Simulation summary

| crystal | system | theory | remark | core-level Cu 2p3/2 binding energy (from the Fermi level, calibrated to one measured line) [eV] | core-level Cu 2p3/2 binding-energy shift (relative to the substrate's own line) [eV] | initial-state part of the Cu 2p3/2 shift (relative to the substrate's own line) [eV] | final-state (screening) part of the Cu 2p3/2 shift (relative to the substrate's own line) [eV] |
|---|---|---|---|---|---|---|---|
| adsorbate-free Cu(111) | surface Cu atom (bonded to 9 Cu, and to O of the adsorbate; level with the adsorbate-free surface's top heavy atom; one of 5 alike) beside reacted HNO3 (split into NO2 (on Cu) and OH (on Cu)), at a coverage of 1.14/nm² | r²SCAN ΔSCF on r²SCAN+rVV10 geometries | other products may be lower | 932.37 | -0.43 | -0.46 | 0.03 |